| Formula | Case | Method | Remark | Result |
|---|---|---|---|---|
| a Si dangling bond (backed by two N and one O) with As in place of the Si near the interface of Si4O5N2 on Si(001) | 4.1 Å into the amorphous Si4O5N2 from interface 1 | r²SCAN | one site in one model; one charge is only metastable; the same calculation in HSE06 missed its lab check | transition level above valence band of Si (0/-1) 0.81 eV |
| interstitial C near the interface of HfO2/SiO2 on Si(001) (model 2) | 0.1 Å into the amorphous SiO2 from interface 3, the second interface of SiO2 with HfO2, bonded to 2 O + 1 Si at charge +2, bonded to 1 Hf + 1 O + 1 Si at charge -1 | r²SCAN | one site in one model; includes a wider rearrangement of the stack; not converged with the cell's size; the same calculation in HSE06 missed its lab check | transition level above valence band of Si (+2/0) 0.28 eV |
| O dangling bond (backed by one Si) with added F near the interface of SiO2 on Si(001) | 4.0 Å into the amorphous SiO2 from interface 1 | HISS | one site in one model; a lower structure may be missing; the passivant doesn't stay bonded at the defect; the defect moves or rebonds away from this site; the same calculation in HSE06 missed its lab check | transition level above valence band of Si (-1/-2) 0.80 eV |